Simulation summary

- Si: the Si(001) surface with 1 As, 2 B and 2 H added, structure 71cfc3: r²SCAN E_rel (start = 0) -4.52 eV